DFT results

Crystal, Symmetry, System, Method, Remark, Result
polar orthorhombic (Pca21) Hf0.5Zr0.5O2 with V on 6.25% of the cation sites and N on 3.12% of the anion sites, -, "stress-free, one quasi-random Hf15Zr15V2O62N2 cell", HSE, not checked against measurements, average high-frequency dielectric constant ε∞ 4.68
monoclinic ZrO2, P21/c, "V_Zr center, total spin moment of 1 μB in the -3 charge state and 0 μB in the -4 charge state", HISS + one-dimensional multiphonon theory with HSE06 coupling, "one charge is never the lowest (negative U); the host also self-traps holes; from an extrapolated curve; near or past the s-wave limit, so it only shows fast capture; such values missed their lab check badly, and real capture can be far faster", "direct multiphonon hole capture cross-section at 300 K, charge state -4 7.9e-15 cm²"
LiTaO3, R3c, "LiNbO3 prototype, [10-10] tensile loading, all other stresses zero", r²SCAN, -, strain perpendicular to both the pulling direction and [-12-10] at 1% axial extension -0.2 %; strain perpendicular to both the pulling direction and [-12-10] at 2.5% axial extension -0.6 %; strain perpendicular to both the pulling direction and [-12-10] at 5% axial extension -1.1 %; strain perpendicular to both the pulling direction and [-12-10] at 7.5% axial extension -1.5 %; strain perpendicular to both the pulling direction and [-12-10] at 8.8% axial extension -1.6 %; strain perpendicular to both the pulling direction and [-12-10] at 9.5% axial extension -1.6 %
the reaction HCO* → CO* + H* on Si-terminated NiSi2(111), -, -, harmonic transition-state theory on RPBE//rev-vdW-DF2, -, "log₁₀ of the forward rate constant kf (s⁻¹) at 200 °C 8.8; log₁₀ of the forward rate constant kf (s⁻¹) at 300 °C 9.8; log₁₀ of the forward rate constant kf (s⁻¹) at 400 °C 10.6; log10 of the reverse rate constant in s⁻¹ at 300 °C, per site at unit coverages 9.3"
amorphous InGaZnO4, -, "Ga atom (neighbours O at 1.88, 1.92, 1.97 and 2.05 Å; H at 1.63 Å; nearest metal Zn at 2.97 Å; 1.63 Å from the defect) at an O vacancy holding one H (charge -1; as H on metal; the missing O was bonded to 2 Ga and 1 Zn; nearest metals In at 2.0 Å, In at 2.1 Å, In at 2.4 Å, Ga at 2.8 Å and Ga at 3.5 Å)", HSE06 on r2SCAN geometries, "such values missed their lab check; a learned potential made the glass; it may ionize in a larger cell; metals trap two of the electrons, and in HSE06 such forms are almost never as stable as charge +1", ⁷¹Ga NMR quadrupolar coupling parameter C_Q -26.1 MHz; EFG tensor asymmetry 0.29
vapor-phase SiF2 insertion into a bond of ScCl3 producing Sc(SiClF2)Cl2, -, -, PW6B95-D3(BJ)//ωB97X-D3(BJ), the same calculation in ωB97M-V missed its lab check on transition metals' reaction enthalpies; the bond is only partly broken in the product, H(products) − H(reactants) at 298 K -75.1 kJ/mol
"amorphous multicomponent oxide with In, Ga and Zn cations in a mole ratio of 5:1:3", -, "O atom (neighbours Zn at 1.84 Å (which has 3 O), Zn at 2.01 Å (5 O), In at 2.18 Å (6 O), In at 2.22 Å (6 O); 3.13 Å from the defect) at an O vacancy (charge +2; the missing O was bonded to 1 Ga and 2 Zn; nearest metals Zn at 2.4 Å, Zn at 2.5 Å, Ga at 2.7 Å, In at 2.9 Å and Ga at 3.4 Å), 1 eV broadening applied, energy calibrant: measured ZnO peak", LAK with a full core hole on r2SCAN geometries, not checked against measurements; a learned potential made the glass, "O K-edge absorption cross section at the 1st of 3 peaks 0.74 Mb; σ_peak (O K-edge, 2nd of 3 peaks) 0.87 Mb; absolute height of the 3rd of 3 oxygen K-edge absorption peaks 0.64 Mb"
added carbon atom in amorphous Ta4N5, -, "in one cell, at the most stable site, with nearby atoms Ta 1.98, Ta 2.03, Ta 2.24, Ta 2.28, Ta 2.33 Å away", r²SCAN, a learned potential made the glass, AIM charge of C -1.68 e; rough estimate of the partial volume of carbon 5.7 Å3; largest single-atom displacement in the host matrix (species: Ta) 0.32 angstrom
diamond cubic Si, -, "Fe_i-Al_Si, charge 0, spin 3/2, about Cs symmetry, nucleus: Si with 4 Si at 2.32 to 2.35 Å, 4.82 Å from the atom with the most spin", HSE, the isotropic part lacks core polarization, smallest-magnitude principal value of the ²⁹Si hyperfine tensor -6.98 MHz; intermediate-magnitude principal value of the ²⁹Si hyperfine tensor -6.99 MHz; ²⁹Si A-tensor eigenvalue of greatest magnitude -10.5 MHz
amorphous indium zinc oxide with an atomic In:Zn ratio of 1:5, -, "Zn atom (bonded to 4 O; 3.61 Å from the defect) at an O vacancy holding one H (charge -1; as H on metal; the missing O was bonded to 3 In; nearest metals In at 2.1 Å, In at 2.1 Å, In at 2.3 Å, In at 3.5 Å and Zn at 3.5 Å)", HSE06 on r2SCAN geometries, "such values missed their lab check; a learned potential made the glass; it may ionize in a larger cell; metals trap two of the electrons, and in HSE06 such forms are almost never as stable as charge +1", ⁶⁷Zn NQCC (C_Q) 16.4 MHz
GaSb, F-43m, "γ-line for a rigid shift of 1/2[1-10] on the (111) plane, shuffle set, n = 10×10²⁰ cm⁻³", r²SCAN, not checked against measurements, "unstable SFE with both in-plane and out-of-plane relaxation 683 mJ/m²; normalised shear displacement at the peak of the γ-line, relaxed laterally and along the normal 0.5"
dissociation of adsorbed Co(CH3C(O)CHC(CH2)O) into adsorbed Co and adsorbed CH3C(O)CHC(CH2)O on Al/Co-terminated CoAl(110), -, -, harmonic transition-state theory on RPBE//rev-vdW-DF2, the saddle has no imaginary mode on a rigid slab; the program warned about an electronic state, log₁₀ of the forward rate constant kf (s⁻¹) at 200 °C 2.0; log₁₀ of the forward rate constant kf (s⁻¹) at 300 °C 3.7; log₁₀ of the forward rate constant kf (s⁻¹) at 400 °C 4.9
rutile TiO2, -, "(100) film clamped to the lattice of RhO2, space group Pnn2, the ideal rutile cell's axes", DFT-LDA, not checked against measurements; undoped rutile TiO2 comes out much too soft, mean polar off-centring of titanium along the a axis 0.000 angstrom; average b-axis polar displacement of titanium atoms 0.000 angstrom; average polar displacement of Ti along c 0.132 angstrom
splitting of the cyclic adsorbate CH2CHCHCHCHCH into adsorbed C6H6 and one hydrogen adatom on the (211) face of iridium, -, -, harmonic transition-state theory on rev-vdW-DF2, this method missed its lab check on barriers, "log₁₀ of the forward rate constant kf (s⁻¹) at 200 °C 8.0; log₁₀ of the forward rate constant kf (s⁻¹) at 300 °C 9.0; log₁₀ of the forward rate constant kf (s⁻¹) at 400 °C 9.8; log10 of the reverse rate constant in s⁻¹ at 300 °C, per site at unit coverages 3.6"
gaseous VF5, -, name: vanadium pentafluoride, ωB97M-V//ωB97X-D3(BJ), -, V 3d character of the added electron's orbital in the geometry-optimised anion 70 %; F 2p character of the added electron's orbital in the geometry-optimised anion 24 %; proportion of the additional electron's orbital in the relaxed negative ion not described by the free atoms' occupied shells 7 %; RMS radius of the excess-electron orbital in the relaxed anion 1.1 angstrom
freestanding Al2O3 thin film with (001) surfaces and 6 cation layers derived from the bulk θ structure (C2/m), -, "indices based on a 11.8 × 2.9 × 5.6 Å unit cell, bare surfaces", r2SCAN+rVV10, this method missed its lab check; it may have no barrier to the lower form; only metastable, "relative change in interlayer spacing from the bulk value for cation layers 1 and 2 (layer 1 at the surface, mean of the two faces) 7.4 %; relative change in interlayer spacing from the bulk value for cation layers 2 and 3 (layer 1 at the surface, mean of the two faces) -0.2 %; relative change in interlayer spacing from the bulk value for cation layers 3 and 4 (layer 1 at the surface, mean of the two faces) 0.6 %"